| Compound | System | Functional | Remark | Zn 1s binding energy shift without final-state effects, relative to the Zn average in the defect-free film [eV] | Initial-state zinc 1s core-electron binding energy minus that of the same atom without the defect [eV] |
|---|---|---|---|---|---|
| low-density a-InGaZnO4 model with ρ = 5.24 g·cm⁻³ | Zn atom (bonded to 3 O; 3.17 Å from the defect) at an O vacancy holding one H (charge +1; as H on metal; the missing O was bonded to 2 Ga and 1 Zn; nearest metals Ga at 1.9 Å, Zn at 2.7 Å, Ga at 3.1 Å, Zn at 3.2 Å and Ga at 3.3 Å) | DFT (r2SCAN) | not checked against measurements; a learned potential made the glass; without the cell's charged background, about 0.2 eV higher per unit of positive charge; with the core hole its sign may differ | 0.80 | 0.10 |